When the reaction Mo((CH3)3CN)2(N(CH3)2)2* → Mo((CH3)3CN)2(CH3NCH2)(N(CH3)2)* + H* on Si-terminated tetragonal MoSi2(112) precovered with 19.4 Mo per nm² (1.65 nm² cell) is calculated with optB88-vdW//rev-vdW-DF2 (remark: the same calculation in rev-vdW-DF2 missed its lab check on clean surfaces' barriers; only an estimate, as no saddle converged), the energy of the activated complex relative to the reactant in the gas phase is -5.69 eV.
When α-In₂Se₃-type monolayer Ga₂SSe₂ (S-Ga-Se-Ga-Se, bottom to top) (the polar form is the one with its fourfold metal below, lowest form kept from a search in a 2×2 cell, on the polar form's lattice, space group Pm) is calculated with r2SCAN+rVV10 (remark: not checked against measurements; only roughly relaxed, and may have returned to the polar or another known form), the relative energy with respect to the polar structure is 25.00 meV per 5-atom cell, the magnitude of the vacuum-level offset between its two sides is 0.99 V and the thickness measured from the bottom atomic plane to the top atomic plane is 7.44 angstrom.
When P63mc ZnO containing 2.6×10²¹ cm⁻³ of As_Zn substitutional defects (6.25% of Zn sites) (periodic array of neutral dopants, at the undoped r2SCAN lattice, site symmetry m, no spin-orbit coupling) is calculated with TASK on r2SCAN geometries (remark: not checked against measurements; the mass is rough, as the band is strongly mixed), the Fermi velocity relative to that of the undoped band, corrected for supercell zone folding is 0.80.
When the gas-phase ion-pair formation e⁻ + Mo(NMe2) → Mo⁻ + NMe2⁺ (rearranged) + e⁻ is calculated with PBE0-D3(BJ)//ωB97X-D3(BJ) (remark: not checked against measurements), the thermochemical threshold E_th(0 K) is 7.65 eV.
We ran PBEsol on HSE06 geometries on the silicon–titanium complex (Si_{Ga}–Ti_{Ga}) in β-gallium oxide (charge +1, spin 1/2, on the Ga site with 4 O at a mean 1.84 Å and the Ga site with 6 O at a mean 2.00 Å, about Cs symmetry, nucleus: Ga with 4 O at 1.82 to 1.86 Å, 3.3 Å from the atom with the most spin, mean of 2 alike) (remark: rough, as it's sensitive to the k-mesh; the isotropic part lacks core polarization) and found that its gallium-69 contact hyperfine constant is 20.6 MHz and its anisotropic part (A∥ − a_iso)/2 of the ⁶⁹Ga hyperfine interaction is 0.96 MHz.
We ran RPBE//rev-vdW-DF2 on the reaction ZrCl* → Zr* + Cl* on Al-terminated D023-ZrAl₃(110) and found that its activation energy from the adsorbed reactant is 1.34 eV.
We ran HSE06 on r2SCAN geometries on an O atom (bonded to 4 Zn at 1.97 to 2.08 Å) in non-crystalline In-Zn oxide of metal composition In:Zn = 1:3 (defect-free, quenched sample 6) (remark: such values missed their lab check; a learned potential made the glass) and found that its ¹⁷O quadrupolar coupling constant C_Q is -2.49 MHz.
When a surface Co atom (bonded to 9 Co, and to Cl of the adsorbate; 0.1 Å above the adsorbate-free surface's top heavy atom; one of 6 alike) beside the adsorbed product of the step SiH2Cl* → SiH2* + Cl* (earlier: SiH2Cl2 dissociates at its bond to Cl) on bare Co(0001) (coverage 1.19 per nm²) is calculated with RPBE ΔSCF on r2SCAN+rVV10 geometries (remark: its lab check passed, but had no case like this; its calibration, in a metal, may not carry over; the product may have lower forms; about the mean of a spin-split line), the binding energy of the Co 2p3/2 photoemission line (zero at the Fermi level, calibrated using one measured line) is 778.12 eV.